When Y2Rh5InAl2 in P4/mbm is calculated with r2SCAN, the E_f is -0.89 eV/atom. When PtBiAs in P213 is calculated with r2SCAN, the L* value is 81, the CIE a* is 0.00, the CIELAB yellow-blue coordinate b* is -1 and the metric chroma C*ab is 1. When cubic CsRbKBi in No. 216 is calculated with r²SCAN shifted to the HSE06 gap + SOC, the static refractive index n(0) is 2.88, the optical dielectric constant is 8.32, the n at 589 nm is 3.34, the threshold energy for direct absorption of 1 per micrometer is 0.73 eV, the theoretical offset of the absorption onset above the band gap is 0.09 eV and the threshold energy for direct absorption of 10 per micrometer is 1.55 eV. We ran r2SCAN on ScZr4Zn5 in P4/mmm (remark: metallic, and in good metals electrons carry most of the heat) and found that its ratio of bulk modulus to shear modulus is 2.22, its P-wave velocity VP is 5.07 km/s, its vt is 2.69 km/s, its average speed of sound is 3.00 km/s, its Debye temp. is 339 K and its minimum lattice thermal conductivity κ_min is 0.84 W/(m·K). When orthorhombic Zr7Co2Au2 in No. 44 is calculated with r2SCAN, the 4d-projected electron count per Zr site in the occupied bands is 3.1, the zirconium 4d band centre (filled states only, Fermi level at zero) is -1.74 eV, the 3d-projected electron count per Co site in the occupied bands is 7.9, the cobalt 3d band centre (filled states only, Fermi level at zero) is -2.13 eV, the 5d-projected electron count per Au site in the occupied bands is 9.5 and the gold 5d band centre (filled states only, Fermi level at zero) is -5.42 eV. When Li2La2O2TeSe in P4mm is calculated with r2SCAN, the 5d-projected electron count per La site in the occupied bands is 1.3, the mean energy of the filled lanthanum 5d states measured from the valence band edge is -3.10 eV, the 4f-projected electron count per La site in the occupied bands is 0.2, the mean energy of the filled lanthanum 4f states measured from the valence band edge is -2.31 eV, the 2p-projected electron count per O site in the occupied bands is 4.7 and the mean energy of the filled oxygen 2p states measured from the valence band edge is -2.94 eV. When C16H30N2NiO10 in P-1 is calculated with r²SCAN+rVV10, the local magnetic moment on N is 0.05 μ_B and the local magnetic moment on Ni is 1.63 μ_B. We ran r²SCAN+rVV10 on monoclinic C3H9SBr in No. 11 and found that its energy above the convex hull is 6 meV per atom, its crystal binding energy relative to isolated atoms is 3.70 eV/atom and its D_calc is 1.81 g/cm3. We ran r2SCAN on orthorhombic chromium tetraboride (CrB4) in No. 71 and found that its reflectivity at 450 nm is 45 %, its reflectivity at 550 nm is 45 %, its reflectivity at 633 nm is 45 % and its reflectivity at 650 nm is 45 %. We ran r2SCAN on orthorhombic Cu5AuAl2 in No. 55 and found that its Drude plasma frequency is 8.00 eV, its RMS Fermi velocity is 10.5 ×10⁵ m/s, its ρ·λ is 8.24 ×10⁻¹⁶ Ω m², its plasma frequency along the direction where it is lowest is 7.92 eV, its maximum plasma frequency is 8.14 eV and its product of resistivity and electron mean free path along the most favourable axis is 7.88 ×10⁻¹⁶ Ω m². When orthorhombic AgAl(SeO3)2 in No. 33 is calculated with r²SCAN shifted to the HSE06 gap, the na(589 nm) is 1.89, the refractive index along the b axis at 589 nm is 1.97 and the refractive index along the c axis at 589 nm is 1.96. When Pd12Ag3Al in P4/mmm is calculated with r2SCAN, the EFG tensor eigenvalue Vzz for Al is -0.48 ×10²¹ V/m², the EFG asymmetry (Al) is 0.00, the magnitude of the Al quadrupole coupling constant is 1.69 MHz and the highest Al NQR frequency is 0.507 MHz.